Simulation summary

[r2SCAN+U] NpMgTlBr6 (space group P-31c, no. 163): NN Mg–Br separation = 2.70 Å, NN Np–Br separation = 2.91 Å, NN Tl–Br separation = 3.33 Å
[r2SCAN+U] CrNb3P6O24 (space group R3, no. 146): mean atoms-in-molecules (AIM) charge on Cr = 2.06 e, mean atoms-in-molecules (AIM) charge on Nb = 3.04 e, mean atoms-in-molecules (AIM) charge on P = 3.92 e, mean atoms-in-molecules (AIM) charge on O = -1.44 e
[r2SCAN+rVV10] PaBeCsS4 (space group P2_1/m, no. 11): magnitude of the Be quadrupole coupling constant = 0.160 MHz, highest NQR transition frequency for Be = 0.090 MHz, V_zz at the Pa nucleus = 40.5 ×10²¹ V/m², electric field gradient asymmetry η at the protactinium nucleus = 0.85
[r²SCAN] Cu5SrGe2 (space group Immm, no. 71): average Bader volume of Sr = 17.7 Å^3, average Bader volume of Cu = 14.8 Å^3, average Bader volume of Ge = 18.8 Å^3
[r²SCAN] Hf3ZrO (space group Cm): Hf 5d electron count per atom (filled states) = 2.8, centre of gravity of the occupied Hf 5d states with respect to the Fermi energy = -1.91 eV, Zr 4d electron count per atom (filled states) = 3.0, centre of gravity of the occupied Zr 4d states with respect to the Fermi energy = -1.66 eV, O 2p electron count per atom (filled states) = 4.8, centre of gravity of the occupied O 2p states with respect to the Fermi energy = -7.60 eV
[r²SCAN] LaTiRh2Al (space group I-4m2): magnitude of the Al quadrupole coupling constant = 0.338 MHz, highest NQR transition frequency for Al = 0.101 MHz
[r2SCAN+U] RuCo2Ba3O9 (space group Cm, no. 8): modulus of elasticity in shear = 58.1 GPa, Young's modulus E = 149 GPa, ν = 0.28, mass density = 6.49 g cm⁻³, B = 114 GPa, universal elastic anisotropy index = 0.43
[r²SCAN] Tl3MnCr2S6 (space group C2/m): size of the spin moment per manganese atom with spin-orbit interaction included = 3.82 Bohr magnetons, size of the spin moment per chromium atom with spin-orbit interaction included = 2.83 Bohr magnetons, total spin magnetization with SOC = 10.00 μB per formula unit
[r²SCAN] Sc4CoRh2Au (space group R-3m): D(E_F) = 0.55 per eV per atom
[r2SCAN+rVV10] Th3BSe2 (space group C2/m, no. 12): D(E_F) = 0.38 per eV per atom
[r²SCAN] Al3ZnAu4Y2 (space group P-4m2, no. 115): bare intraband plasma frequency ħω_p = 5.15 eV, smallest principal Drude plasma energy ħω_p = 3.96 eV, energy of the lowest plasmon mode = 11.96 eV, localised surface plasmon Q factor (−ε_1/ε_2) for 633 nm light = 1.1, opaque-surface solar absorptance α_sol = 35 %, visible light transmittance of a 10 nm film = 43 %
[r²SCAN] Sc6Rh5Al7 (space group P63/mcm): Sc 3d projected DOS at the Fermi level (states/eV per Sc atom) = 0.67, Rh 4d projected DOS at the Fermi level (states/eV per Rh atom) = 0.25, Al 3p projected DOS at the Fermi level (states/eV per Al atom) = 0.38